Relaxed structures from a DFT study of an O vacancy near the interface of nitrided SiO2 on Si(110)

They can include metastable forms and reference structures, such as a clean host or a free molecule. Learned potentials proposed many of the starting structures, and made any amorphous part.

A periodic cell (H8N16O135Si310), relaxed in HSE06:
469
Lattice="10.8886 11.5491 0 -10.8886 11.5491 0 -0.726 -0.4287 31.4864" pbc="T T T"
Si 1.336 7.776 0.547
Si 1.33 19.326 0.548
Si 2.541 5.647 0.697
Si 2.539 17.199 0.697
Si -2.92 5.511 0.945
Si -4.205 7.491 0.941
Si 6.681 7.49 0.946
Si -8.073 9.533 0.893
Si 2.82 9.534 0.889
Si -4.345 11.323 0.94
Si 6.54 11.322 0.935
Si -3.149 13.313 0.878
Si 7.739 13.311 0.87
Si -2.922 17.06 0.948
Si -9.633 11.349 0.996
Si 1.26 11.35 0.996
Si 1.082 3.863 1.092
Si -2.915 9.446 1.051
Si 7.969 9.446 1.057
Si -8.533 13.441 1.075
Si 2.357 13.443 1.073
Si 1.084 15.414 1.097
Si -4.384 15.246 1.176
Si 6.507 15.246 1.173
Si -0.1 7.615 2.611
Si -0.104 19.165 2.612
Si -1.571 1.777 2.699
Si 3.832 5.712 2.748
Si -1.57 13.326 2.704
Si 3.834 17.262 2.742
Si -1.532 5.715 2.823
Si -1.534 17.264 2.826
Si -0.285 3.75 2.934
Si -5.584 7.54 2.857
Si 5.303 7.539 2.862
Si -6.925 9.473 2.907
Si -1.518 9.494 2.917
Si 3.966 9.474 2.905
Si -5.669 11.426 2.881
Si -0.154 11.42 2.887
Si 5.22 11.428 2.878
Si 10.732 11.419 2.888
Si -7.095 13.322 2.949
Si 3.794 13.323 2.948
Si -0.285 15.299 2.938
Si -1.522 21.043 2.921
Si -5.784 15.288 2.994
Si 5.106 15.288 2.99
Si 2.49 5.671 4.697
Si 1.139 7.588 4.657
Si -2.913 13.358 4.68
Si 7.977 13.358 4.676
Si 2.489 17.221 4.688
Si 1.137 19.137 4.657
Si 1.149 3.726 4.792
Si -2.91 5.683 4.751
Si -4.273 7.579 4.793
Si 6.614 7.578 4.799
Si -8.378 9.49 4.756
Si -2.912 9.499 4.808
Si 2.511 9.491 4.754
Si 7.974 9.499 4.813
Si -9.736 11.422 4.828
Si -4.262 11.438 4.763
Si 1.154 11.422 4.827
Si 6.626 11.439 4.761
Si -4.277 15.295 4.788
Si 1.148 15.276 4.794
Si 6.614 15.295 4.782
Si -2.911 17.232 4.756
Si -8.397 13.343 4.871
Si 2.491 13.344 4.869
Si -1.569 1.813 6.636
Si 3.868 5.658 6.639
Si -0.209 7.587 6.622
Si -1.572 13.363 6.64
Si 3.869 17.208 6.623
Si -0.212 19.136 6.623
Si -0.207 3.736 6.699
Si -1.562 5.66 6.68
Si -5.659 7.582 6.685
Si 5.229 7.582 6.692
Si -7.013 9.508 6.677
Si -1.572 9.504 6.729
Si 3.877 9.509 6.675
Si -5.639 11.429 6.688
Si -0.223 11.429 6.72
Si 5.25 11.43 6.686
Si 10.666 11.427 6.721
Si -6.992 13.36 6.742
Si 3.897 13.361 6.739
Si -5.637 15.293 6.704
Si -0.209 15.286 6.702
Si 5.253 15.293 6.697
Si -1.565 17.209 6.686
Si -1.575 21.052 6.734
Si 1.163 3.734 8.604
Si -2.925 5.665 8.605
Si 2.516 5.662 8.582
Si -4.297 7.581 8.606
Si 1.155 7.586 8.559
Si 6.588 7.58 8.616
Si -8.378 9.512 8.594
Si -2.937 9.504 8.641
Si 2.512 9.514 8.591
Si 7.949 9.503 8.647
Si -9.734 11.437 8.626
Si -4.292 11.431 8.624
Si 1.155 11.439 8.624
Si 6.597 11.432 8.623
Si -2.935 13.36 8.576
Si 2.523 13.359 8.647
Si 7.957 13.359 8.571
Si -4.289 15.291 8.619
Si 1.16 15.283 8.606
Si 6.604 15.291 8.61
Si -2.927 17.214 8.614
Si 2.514 17.211 8.557
Si 1.152 19.135 8.56
Si -8.366 13.357 8.651
Si -1.562 1.81 10.495
Si -0.201 3.736 10.51
Si -1.561 5.664 10.528
Si 3.863 5.663 10.527
Si -5.664 7.587 10.515
Si -0.2 7.589 10.502
Si 5.222 7.587 10.527
Si -7.023 9.511 10.519
Si 3.867 9.514 10.515
Si -11.098 11.432 10.54
Si -0.21 11.438 10.537
Si -1.569 13.361 10.502
Si -5.662 15.289 10.526
Si -0.205 15.284 10.514
Si 5.231 15.29 10.514
Si -1.563 17.214 10.537
Si 3.865 17.212 10.487
Si -0.203 19.139 10.507
Si -1.566 9.511 10.555
Si -5.655 11.429 10.557
Si 5.235 11.433 10.555
Si -7.011 13.356 10.574
Si 3.879 13.36 10.568
Si -1.571 21.058 10.564
Si 1.158 3.73 12.424
Si -2.938 5.672 12.445
Si -4.294 7.598 12.424
Si 1.15 7.592 12.437
Si 6.587 7.592 12.439
Si -8.375 9.518 12.445
Si 2.511 9.521 12.437
Si -2.946 13.357 12.417
Si 7.957 13.355 12.41
Si -4.294 15.286 12.427
Si 1.149 15.279 12.432
Si 6.604 15.281 12.413
Si 2.504 17.216 12.408
Si 1.144 19.143 12.444
Si 2.509 5.667 12.468
Si -2.925 9.512 12.482
Si 7.954 9.508 12.494
Si -9.743 11.433 12.464
Si -4.291 11.434 12.487
Si 1.147 11.442 12.458
Si 6.601 11.438 12.484
Si -8.372 13.346 12.499
Si 2.518 13.352 12.491
Si -2.941 17.221 12.457
Si -1.597 1.789 14.342
Si -0.262 3.732 14.283
Si -5.642 7.615 14.34
Si -6.985 9.549 14.346
Si 3.908 9.544 14.33
Si -5.679 15.276 14.319
Si -0.284 15.276 14.292
Si 5.217 15.266 14.3
Si 3.911 17.215 14.29
Si -1.582 5.67 14.374
Si 3.89 5.664 14.395
Si -0.208 7.592 14.369
Si 5.24 7.603 14.36
Si -1.559 9.522 14.41
Si -11.121 11.428 14.373
Si -0.231 11.448 14.365
Si -7.011 13.335 14.437
Si -1.626 13.345 14.356
Si 3.876 13.333 14.429
Si -1.595 17.222 14.393
Si -0.222 19.145 14.379
Si -1.587 21.061 14.435
Si -5.603 11.437 14.461
Si 5.285 11.434 14.454
Si 1.124 3.749 16.138
Si 1.107 15.29 16.141
Si 2.487 17.18 16.132
Si -4.214 7.645 16.211
Si 1.281 7.617 16.194
Si -8.351 9.579 16.242
Si 2.54 9.584 16.215
Si 6.575 15.249 16.186
Si -4.348 15.276 16.22
Si 1.269 19.167 16.201
Si 2.514 5.637 16.313
Si -2.994 5.654 16.272
Si 6.62 7.615 16.263
Si -9.813 11.427 16.323
Si 1.074 11.427 16.315
Si 7.93 13.342 16.265
Si -8.473 13.368 16.305
Si -2.977 13.368 16.298
Si 2.412 13.369 16.296
Si -2.994 17.203 16.306
Si -2.823 9.53 16.402
Si 8.037 9.501 16.443
Si -4.283 11.394 16.464
Si 6.602 11.387 16.457
Si 3.919 17.2 17.943
Si -0.213 3.769 18.014
Si -1.466 5.72 18.033
Si -5.679 7.578 17.986
Si -0.01 7.524 18.099
Si 5.163 7.545 18.074
Si -5.704 15.315 18.121
Si -0.172 15.33 18.069
Si 5.213 15.272 18.068
Si -1.457 17.267 18.074
Si 0.008 19.063 18.136
Si -1.597 1.869 18.162
Si -7.099 9.402 18.222
Si 3.78 9.414 18.195
Si 3.732 13.342 18.227
Si -7.144 13.352 18.232
Si -1.578 13.432 18.175
Si -0.26 -0.046 18.302
Si 3.799 5.66 18.303
Si -5.81 11.467 18.334
Si -0.266 11.498 18.294
Si 5.073 11.467 18.321
Si -1.417 9.398 18.355
Si -1.397 20.943 18.376
O 0.885 3.979 19.236
O -4.509 15.504 19.276
O 0.922 15.515 19.302
O 6.314 15.571 19.29
H -2.456 1.941 19.375
O -8.134 8.918 19.426
O 2.669 9.005 19.362
H -2.419 13.486 19.402
O 3.2 17.383 19.412
O -4.966 7.475 19.46
O 6.023 7.588 19.47
O -10.19 11.841 19.595
O 0.692 11.815 19.592
O -1.805 5.937 19.657
N 0.684 7.084 19.695
O -2.285 9.05 19.716
O -1.809 17.497 19.694
N 0.662 18.652 19.746
O -2.213 20.608 19.77
O -5.265 11.959 19.863
O 5.61 11.954 19.855
N -7.725 12.968 19.889
N 3.148 12.965 19.884
Si 1.846 8.114 20.454
Si 1.86 19.635 20.515
Si -9.227 12.624 20.622
Si 1.65 12.599 20.621
Si 3.515 5.722 20.724
Si -0.588 6.354 20.682
Si -0.589 17.898 20.725
Si 1.053 3.951 20.847
Si 4.605 12.843 20.82
Si -6.268 12.854 20.824
Si 1.044 15.466 20.923
Si -4.856 15.588 20.863
Si 5.986 15.595 20.883
Si -4.978 7.142 21.033
Si 5.982 7.162 21.022
Si 3.442 17.243 21.009
O -5.922 14.412 21.091
O 4.944 14.399 21.091
O 2.546 4.504 21.189
Si -2.353 8.471 21.234
N -5.651 17.123 21.195
O 0.94 2.394 21.263
N -5.705 5.556 21.305
O 0.909 13.894 21.287
Si -2.3 20.026 21.284
O 1.089 9.215 21.373
O 2.505 15.99 21.431
O 1.118 20.806 21.364
N 2.915 7.186 21.477
O -3.462 7.325 21.484
O -3.407 18.872 21.518
N -0.193 4.916 21.565
O -1.047 7.592 21.628
N -0.223 16.439 21.592
O -3.566 3.571 21.679
O -3.545 15.119 21.699
N 2.833 18.729 21.669
O -1.011 19.131 21.701
O -5.735 8.304 21.874
O 5.215 8.301 21.886
O 1.993 11.637 21.86
O -8.911 11.685 21.885
O -2.598 9.772 22.136
O 8.32 9.776 22.181
O -6.215 12.233 22.308
O 4.669 12.222 22.303
O -2.639 12.467 22.308
O 8.25 12.474 22.308
Si -9.177 10.234 22.498
Si 1.716 10.196 22.488
Si 3.835 8.092 22.685
Si -3.078 2.444 22.764
Si -7.076 8.141 22.76
Si -3.073 13.981 22.781
O 3.09 9.494 22.972
O -7.8 9.56 23.018
Si -0.864 4.529 23.124
Si -2.835 11.031 23.096
Si 8.056 11.048 23.115
Si -0.882 16.065 23.155
O -1.703 3.129 23.309
O -1.705 14.656 23.349
O -1.889 5.682 23.612
O -1.913 17.209 23.642
O -10.21 10.408 23.693
O 0.714 10.39 23.705
O -4.338 11.054 23.709
O 6.548 11.067 23.712
Si -5.364 12.314 23.683
Si 5.52 12.325 23.677
O -4.394 13.659 23.726
O 6.49 13.67 23.712
O 0.48 4.485 24.037
O 0.468 16.032 24.059
O 4.203 7.503 24.157
O -6.651 7.592 24.227
O -1.804 10.849 24.315
O 9.07 10.893 24.352
O -4.143 6.826 24.512
O -4.158 18.376 24.504
Si -2.729 6.139 24.926
Si -0.326 10.595 24.893
O -6.45 12.216 24.89
O 4.43 12.238 24.883
Si -2.747 17.699 24.945
Si -0.334 22.164 24.902
Si 5.297 6.973 25.238
Si -5.562 6.991 25.271
Si 0.914 5.159 25.433
O 0.781 6.792 25.422
Si 0.908 16.724 25.442
O 0.771 18.356 25.421
O 4.785 5.531 25.696
O -6.11 5.551 25.694
O -1.851 7.259 25.687
O 0.049 11.921 25.746
O -1.864 18.833 25.679
O 0.063 0.383 25.759
O 2.377 4.605 25.847
H -3.005 4.983 25.787
O -0.226 9.274 25.828
H -3.028 16.567 25.836
O -0.231 20.839 25.831
O 2.374 16.173 25.851
Si -0.381 7.697 26.157
Si -0.392 19.262 26.155
O -5.887 10.134 26.324
O 5.011 10.163 26.31
Si -6.738 11.482 26.307
Si 4.147 11.501 26.299
O -0.249 4.703 26.464
O -0.251 16.277 26.481
Si 3.811 4.688 26.63
Si 3.808 16.255 26.631
O -5.335 7.747 26.697
O 5.501 7.763 26.652
O -8.258 11.04 26.716
O 2.631 11.045 26.708
O -6.234 14.867 26.856
O 4.655 14.886 26.855
Si -0.428 0.769 27.248
Si -0.43 12.322 27.236
Si -5.261 9.172 27.444
Si 5.615 9.176 27.42
O -1.912 11.675 27.392
O 8.979 11.665 27.389
O -0.453 2.346 27.513
O -6.181 12.391 27.507
O 4.697 12.41 27.501
O -0.455 13.902 27.492
O 7.143 9.64 27.675
O -3.74 9.656 27.687
Si -0.202 3.9 27.848
O -0.281 7.455 27.754
O -0.297 19.017 27.752
Si -0.202 15.45 27.85
O 3.542 5.329 28.096
Si -8.978 10.711 28.146
Si 1.911 10.718 28.14
Si -6.043 13.864 28.113
Si 4.844 13.88 28.109
O 3.537 16.891 28.099
O -10.261 11.67 28.297
O 0.629 11.679 28.285
O -9.396 9.172 28.407
O 1.491 9.179 28.403
Si -2.68 10.65 28.376
Si 8.198 10.642 28.366
O 1.244 4.154 28.5
O 1.247 15.689 28.502
O 4.791 9.196 28.845
O -1.307 4.512 28.857
O -6.088 9.192 28.866
O -1.304 16.061 28.863
Si 0.687 7.877 28.972
O -1.543 9.725 29.047
O -4.687 13.832 28.994
O 6.201 13.842 28.988
Si 0.675 19.425 28.972
O -1.557 21.271 29.05
Si 2.297 5.208 29.135
O -7.247 14.27 29.091
O 3.641 14.283 29.09
Si 2.291 16.754 29.135
O 1.739 6.703 29.266
O -7.918 11.029 29.345
O 2.97 11.035 29.339
O 1.716 18.242 29.264
O -3.44 11.545 29.483
O 7.432 11.546 29.462
O -2.292 2.379 29.826
O -2.291 13.931 29.831
Si 3.997 9.979 30.043
Si -3.636 13.07 29.993
Si 7.249 13.07 29.983
Si -6.891 9.978 30.055
Si -1.768 3.841 30.251
Si -1.768 15.393 30.257
N -0.105 8.024 30.512
H -8.172 12.527 30.525
H 2.722 12.531 30.524
N -0.113 19.574 30.513
Si -1.214 9.338 30.573
Si -7.457 14.657 30.643
Si 3.432 14.663 30.644
Si -1.221 20.888 30.575
N 2.635 4.647 30.721
N 2.633 16.199 30.722
O -2.827 4.798 31.011
O 3.111 9.05 31.044
O -5.902 10.84 30.991
O 4.99 10.833 30.982
O -2.828 16.349 31.014
O -7.776 9.048 31.054
O -0.504 3.551 31.187
H -5.799 7.108 31.217
H 5.085 7.107 31.223
N -8.256 13.279 31.202
N 2.637 13.282 31.201
O -0.506 15.103 31.194
O -2.602 8.933 31.267
O -0.56 10.654 31.265
O -6.016 14.909 31.304
O 4.874 14.916 31.302
O -2.606 20.482 31.274
O -0.564 22.205 31.265
